α-Al2O3 in R-3c, rhombohedral, (C_Al + C_O) complex, q = 0, S = 1/2, approximately C1 symmetry; DD-PBE0 on HSE06 geometries; N↑ − N↓ summed over all Al atoms: 0.09 electrons; N↑ − N↓ summed over all C atoms: 0.71 electrons; N↑ − N↓ summed over all O atoms: 0.20 electrons
2H-AlN, (Ca_Al + Hf_Al) complex, q = +1, S = 1/2, approximately C1 symmetry; DFT-HSE06; N↑ − N↓ summed over all Al atoms: 0.00 electrons; N↑ − N↓ summed over all Ca atoms: 0.05 electrons; N↑ − N↓ summed over all Hf atoms: 0.00 electrons; N↑ − N↓ summed over all N atoms: 0.96 electrons
HfO2 in Pca21, Al on Hf's site next to Ti on Hf's site, charge 0, spin 1/2, about C1 symmetry; DD-PBE0 on HSE06 geometries (remark: a lower, rearranged state exists; the electron may be partly the host's own); N↑ − N↓ summed over all Al atoms: -0.01 electrons; N↑ − N↓ summed over all Hf atoms: -0.01 electrons; N↑ − N↓ summed over all O atoms: 1.02 electrons; N↑ − N↓ summed over all Ti atoms: -0.01 electrons
monoclinic ZrO2 in P21/c, monoclinic, (Al_Zr + Ta_Zr) complex, q = +1, S = 1/2, approximately C1 symmetry; DD-PBE0 on HSE06 geometries (remark: a lower, rearranged state exists); N↑ − N↓ summed over all Al atoms: -0.01 electrons; N↑ − N↓ summed over all O atoms: 1.03 electrons; N↑ − N↓ summed over all Ta atoms: 0.00 electrons; N↑ − N↓ summed over all Zr atoms: -0.03 electrons
periclase (MgO), (Al_Mg + N_O) complex, net charge +1, spin state S = 1/2, defect symmetry ~C2v; PBEsol on HSE06 geometries; N↑ − N↓ summed over all Al atoms: 0.00 electrons; N↑ − N↓ summed over all Mg atoms: 0.05 electrons; N↑ − N↓ summed over all N atoms: 0.68 electrons; N↑ − N↓ summed over all O atoms: 0.28 electrons